## Pt2PdNiGe4 in Pm
PBE results
density of electronic states g(E) within roughly 0.2 eV on either side of the Fermi level: 0.308 states/eV per atom

## Ti2PtPdSi4 in Pm
WC results
density of electronic states g(E) within roughly 0.2 eV on either side of the Fermi level: 0.308 states/eV per atom

## CdAu$_{2}$Sn in F$\bar{4}$3m, no. 216
SCAN results
density of electronic states g(E) within roughly 0.2 eV on either side of the Fermi level: 0.346 states/eV per atom
mean Fermi velocity ⟨v$_{F}$⟩: 12.15 10⁵ m/s

## PdPtNi$_{2}$O$_{4}$ in C2/m, no. 12, +2.4% biaxial strain in the (100) plane
LDA results
density of electronic states g(E) within roughly 0.2 eV on either side of the Fermi level: 0.694 states/eV per atom
elastic strain energy: 11.76 meV atom⁻¹
⟨σ$_{∥}$⟩ (tension positive): 7.677 GPa